Simulation summary

formula  space group  expt.  theory  remark  B0 [GPa]
Al2AsSb  Pm  -  DFT (PBEsol)  -  61
InAlGaP3 (indium aluminum gallium phosphide)  Cm  -  PET-OMAD-S (machine-learned potential)  -  68
CaY2As2  P4/mbm  -  DFT (PBEsol)  -  71
Ni4AgS8 (nickel silver sulfide)  F-43m  -  PET-OMat-S (machine-learned potential)  -  70
Al2AgCuSTe3  P1  -  DFT (PBEsol)  -  59
CdHg4S2Se3  Cm  -  PET-MAD-S 1.6 (machine-learned potential)  -  50
HfTi2Ga2  P4/mbm  -  DFT (PBEsol)  -  130
SrPdMnGe2 (strontium palladium manganese germanide)  I-4m2  -  DFT (PBEsol)  -  79
ZrTiAs2Te2  Imm2  -  DFT (PBEsol)  -  94
NiCuAg5Zn intermetallic  Pmmm  -  MACE-MPA-0 (machine-learned potential)  -  94
Lu4Se3S  Pm-3m  -  DFT (PBEsol)  -  98
Co3Ni  I4/mmm  -  DFT (r2SCAN)  -  217
HfZr2Ru9C3  P-3m1  -  SevenNet-l3i5 (machine-learned potential)  -  257
ScIn3GaN5 (scandium indium gallium nitride)  Imm2  -  MACE-MPA-0 (machine-learned potential)  -  114
FeSrO6I  P312  -  DFT (PBEsol)  not the ground state  94
Pb3S2Se  P21/m  -  DFT (PBEsol)  -  58
chalcopyrite silver gallium selenide  -  bulk modulus = 54.8 GPa (chalcopyrite)  PET-MAD-S 1.6+D3(BJ) (machine-learned potential)  -  56
Zr3NbFe4P4  Pm  -  DFT (PBEsol)  -  230
Au5CuBi4 intermetallic  I4  -  DFT (r2SCAN)  -  76
Fe4Rh5Zn  P4/mmm  -  DFT (PBEsol)  -  222
GaIn4PAs4  Cm  -  DFT (PBEsol)  -  60
Hf6SnC (hafnium tin carbide)  R-3  -  DFT (PBEsol)  -  127
Hf2Te3Se3  Pm  -  rVV10  -  37
tantalum diselenide (TaSe2)  C2/m  TaSe2 (phase not stated): bulk modulus = 44 GPa  rVV10  -  44